Calculated properties

PbCd3S4 (Cm) was studied in PBEsol+D3(BJ) (remark: doubtful: it includes the strain energy of another functional's geometry), where its E − E(Pm ordering) equals -4.087 meV/atom.
Fe₂S₃N (Cc, no. 9) was studied in RPA@PBEsol (remark: doubtful: it includes the strain energy of another functional's geometry), where its E − E(Pm ordering) equals -33.26 meV/atom.
Within PBE0, BaSrH₂Br₄ (P1, no. 1) (P1 chemical order, 58% hetero-pairs) (remark: doubtful: it includes the strain energy of another functional's geometry) is found to have an E − E(Pm ordering) of 4.879 meV/atom.
Within r²SCAN+D4, Zn₂SSe (Cm, no. 8) (remark: doubtful: it includes the strain energy of another functional's geometry) is found to have an E − E(Pm ordering) of 1.764 meV/atom.
Within PBEsol+D3(BJ), In₄TeS₃ (C2/m, no. 12) (Cm chemical order, 50% hetero-pairs) (remark: doubtful: it includes the strain energy of another functional's geometry) is found to have an E − E(Pm ordering) of 0.280 meV/atom.
Fe₄Co₄SiGe₃ (Cm, no. 8) was studied in HSE12s (remark: doubtful: it includes the strain energy of another functional's geometry), where its E − E(Pm ordering) equals -14.92 meV/atom.
MoW₃Te₈ (P-1, no. 2) was studied in HSE06+D3(BJ) (remark: doubtful: it includes the strain energy of another functional's geometry), where its E − E(Pm ordering) equals 0.196 meV/atom.
Within HSE06+D3(BJ), Hg₄Se₃S (Cc, no. 9) (remark: doubtful: it includes the strain energy of another functional's geometry) is found to have an E − E(Pm ordering) of -2.397 meV/atom.
Within optB88-vdW, Mo2Se3Te (P-1) (P-1 order with 46% unlike pairs) (remark: doubtful: it includes the strain energy of another functional's geometry) is found to have an E − E(Pm ordering) of 29.47 meV/atom.
RhNiSi₃Ge (Cm, no. 8) was studied in r2SCAN, where its E − E(Pm ordering) equals 7.037 meV/atom.
Within vdW-DF2, NaLa₂TlSe₃S (C2/m, no. 12) (C2/m chemical order, 42% hetero-pairs) (remark: doubtful: it includes the strain energy of another functional's geometry) is found to have an E − E(Pm ordering) of 7.212 meV/atom.
Within PBEsol, TlInSn₂Bi₂ (Pc, no. 7) is found to have an E − E(Pm ordering) of -0.148 meV/atom.
Mg₂ZnHgTe₄ (Pmm2, no. 25) was studied in HSE06, where its E − E(Pm ordering) equals 2.006 meV/atom.
Within BEEF-vdW, Na2MgZrSeS3 (C2/m) (C2/m order with 50% unlike pairs) (remark: doubtful: it includes the strain energy of another functional's geometry) is found to have an E − E(Pm ordering) of -3.770 meV/atom.
AlInGa2PSb3 (P1) (P1 order with 50% unlike pairs) was studied in PBE0 (remark: doubtful: it includes the strain energy of another functional's geometry), where its E − E(Pm ordering) equals -1.789 meV/atom.
Within r2SCAN, Co₃RuNi₄Si₄ (Cc, no. 9) is found to have an E − E(Pm ordering) of 36.10 meV/atom.
Within PET-OMAD-S (machine-learned potential), Pt₂S₃Te (C2/m, no. 12) (remark: doubtful: it includes the strain energy of another functional's geometry) is found to have an E − E(Pm ordering) of -4.766 meV/atom.
In₄N₃P (Cm, no. 8) was studied in WC (remark: doubtful: it includes the strain energy of another functional's geometry), where its E − E(Pm ordering) equals -0.893 meV/atom.
Within PBE0, RbCrSnSe₄ (P1, no. 1) (P1 chemical order, 56% hetero-pairs) (remark: doubtful: it includes the strain energy of another functional's geometry) is found to have an E − E(Pm ordering) of -10.82 meV/atom.
Hf3TiRh4Si4 (P-1) was studied in HSE06 (remark: doubtful: it includes the strain energy of another functional's geometry), where its E − E(Pm ordering) equals 0.197 meV/atom.
In3GaTeSe2S (P1) was studied in SOGGA11 (remark: doubtful: it includes the strain energy of another functional's geometry), where its E − E(Pm ordering) equals 6.734 meV/atom.
Within r²SCAN0, Ba2Zn2Se3S (C2/m) (remark: doubtful: it includes the strain energy of another functional's geometry) is found to have an E − E(Pm ordering) of 0.822 meV/atom.
Within HISS, PdPt₃Si₄ (Cm, no. 8) (remark: doubtful: it includes the strain energy of another functional's geometry) is found to have an E − E(Pm ordering) of 0.745 meV/atom.